{"compound": "Li8AlN", "space_group": "P3m1", "method": "r2SCAN, from the optical spectrum", "plasma energy of the free electrons [eV]": 5.14}
{"compound": "LiGa3SnP4", "space_group": "P3m1", "system": "(11-21) surface", "method": "r2SCAN+rVV10", "remark": "may be polar", "surface energy [J/m²]": 1.0}
{"compound": "Pb3Sn", "space_group": "P63/mmc, #194", "method": "r2SCAN+rVV10", "bulk modulus [GPa]": 49}
{"compound": "Al2PbS4", "space_group": "Cccm, #66", "method": "an optimally tuned hybrid with spin-orbit coupling", "computed band gap [eV]": 3.3}
{"compound": "Te8S", "space_group": "C2", "system": "(310) surface", "method": "r2SCAN+rVV10", "surface energy [J/m²]": 0.3}
{"compound": "Ga2HfS4", "space_group": "P3m1, #156", "method": "r2SCAN+rVV10", "bulk modulus [GPa]": 37}
{"compound": "Ga2InN8Ta3", "space_group": "P4332, #212", "system": "treated as non-magnetic", "method": "r2SCANh", "computed least direct gap [eV]": 1.43, "density [g/cm³]": 9.11}
{"compound": "Nb2O4V", "space_group": "Pnnm, #58", "method": "r2SCAN+U", "bulk modulus [GPa]": 181}
{"compound": "Ag5Li3P8Si4", "space_group": "P2, #3", "method": "r2SCAN meta-GGA", "bulk modulus [GPa]": 78}
{"compound": "B5GeSi", "space_group": "C2, #5", "method": "r2SCAN+rVV10", "density [g/cm³]": 3.39, "energy above competing phases [meV/atom]": 118, "cohesive energy [eV/atom]": 5.68}
{"compound": "Al3Cr2O12Y3", "space_group": "Ia-3d, #230", "method": "r2SCAN+U", "bulk modulus [GPa]": 183}
{"compound": "Ba3NiO4", "space_group": "R-3, #148", "method": "HSE06 hybrid DFT", "highest vibration at Γ, without the longitudinal shift, in HSE06 [cm⁻¹]": 600, "scattering efficiency of the strongest Raman line above 50 cm⁻¹ in HSE06 [10⁻⁹ per cm and steradian]": 51.5, "scattering efficiency of all the Raman lines above 50 cm⁻¹, longitudinal ones aside, in HSE06 [10⁻⁹ per cm and steradian]": 170.0, "share of the strongest Raman line in the spectrum's area, in HSE06 [%]": 30}
{"compound": "MgBeTi2V2O8", "space_group": "C2221", "system": "gap: own, wavelength: 589, thickness: 30", "method": "r2SCAN+U", "computed height of the onset of absorption above the band gap [eV]": 0.04, "computed Kane energy of the transition across the least direct gap [eV]": 0.02, "refractive index at 589 nm": 2.69, "birefringence at 589 nm": 0.477}
{"compound": "N5Sc3Zr2", "space_group": "C2/m, #12", "method": "r2SCAN, harmonic", "lowest optical phonon at Γ (negative if imaginary) by r2SCAN [cm⁻¹]": 177, "highest phonon at Γ without the LO shift by r2SCAN [cm⁻¹]": 567, "lowest phonon among the waves that double the cell (negative if imaginary) by r2SCAN [cm⁻¹]": 120, "most imaginary phonon (negative, or 0 if there is none) by r2SCAN [cm⁻¹]": 0, "top of the phonon spectrum by r2SCAN [cm⁻¹]": 599, "mean phonon frequency by r2SCAN [cm⁻¹]": 367}
{"compound": "LuCuO3", "space_group": "P-1", "method": "r2SCAN+U+rVV10 with independent particles and r2SCAN+U+rVV10's gap, at long wavelengths", "long-wave birefringence by independent particles": 0.986, "long-wave refractive index by independent particles": 3.22}
{"compound": "B2Be2GdRu", "space_group": "Pbam, #55", "method": "r2SCAN meta-GGA", "bulk modulus [GPa]": 166}
{"compound": "pseudobrookite magnesium dititanate", "method": "r2SCAN meta-GGA", "density [g/cm³]": 3.78, "energy above competing phases [meV/atom]": 97, "cohesive energy [eV/atom]": 6.34, "experiment": "density = 3.66 g/cm³ (theoretical full density)"}
{"compound": "NiO3Pd", "space_group": "R3c, #161", "method": "r2SCAN+U", "bulk modulus [GPa]": 209}
{"compound": "K3Li2Cu3Ti4O12", "space_group": "C2/m", "method": "r2SCAN+U", "bulk modulus [GPa]": 106}
{"compound": "ordered Ge0.75Si0.25", "space_group": "I-42d, #122", "method": "DD-r2SCANH with spin-orbit coupling", "computed band gap [eV]": 0.9}
{"compound": "ScTc2", "space_group": "P63/mmc, #194", "method": "r2SCAN meta-GGA", "energy of formation [eV per atom]": -0.3}
{"compound": "Ba2Sn", "space_group": "P63/mmc, #194", "method": "HSE06 hybrid DFT", "computed band gap [eV]": 0.0}
{"compound": "CoGe2LiMgNi", "space_group": "P4mm, #99", "method": "r2SCAN meta-GGA", "resistivity at 300 K [μΩ cm]": 29}
{"compound": "As2TeS2", "space_group": "C2", "method": "r2SCAN+rVV10", "bulk modulus [GPa]": 19}
{"compound": "Ba8Al16O31", "space_group": "C2", "method": "TASK", "computed excess of the least direct gap over the band gap in TASK [eV]": 0.02}
{"compound": "N6Ta2Ti2W", "space_group": "C2/m, #12", "method": "DFT (PBEsol)", "volume [Å³ per atom]": 10}
{"compound": "FePdSb2Te2", "space_group": "P21", "method": "r2SCAN meta-GGA", "energy of formation [eV per atom]": -0.2}
{"compound": "palladium phosphide sulfide", "space_group": "Pbcn, #60", "method": "HSE06+D3", "net moment [μB per atom]": 0.0}
{"compound": "cassiterite (stannic oxide)", "method": "HSE06 hybrid DFT", "computed least direct gap [eV]": 2.93, "computed band gap with spin-orbit coupling [eV]": 2.93, "density [g/cm³]": 6.94, "energy above competing phases [meV/atom]": -458, "experiment": "band gap = 3.5 eV (n-type electrode), band gap = 3.5 eV (approximate), density = 7 g/cm³ (288 to 298 K)"}
{"compound": "ordered Mg0.5Cd0.5Se2", "space_group": "R-3, #148", "system": "temperature: 300", "method": "r2SCAN+rVV10", "lattice thermal conductivity in its best direction at 300 K by the Boltzmann equation in r2SCAN [W/(m K)]": 1.64, "mean lattice thermal conductivity with one isotope of each element at 300 K by the Boltzmann equation in r2SCAN [W/(m K)]": 1.62, "share of the heat-carrying phonons' scattering that is by four-phonon collisions at 300 K by the Boltzmann equation in r2SCAN [%]": 7.4, "free path beyond which half of the heat is carried at 300 K by the Boltzmann equation in r2SCAN [nm]": 41.1, "lattice thermal conductivity along a at 300 K by the Boltzmann equation in r2SCAN [W/(m K)]": 1.58, "lattice thermal conductivity along b at 300 K by the Boltzmann equation in r2SCAN [W/(m K)]": 1.58}
{"compound": "LiLuMg18S4Se16", "space_group": "P3m1, #156", "method": "r2SCAN+rVV10", "energy of formation [eV per atom]": -1.5}
{"compound": "NaAgIn2Se4", "space_group": "P2/m", "method": "r2SCAN+rVV10", "bulk modulus [GPa]": 55}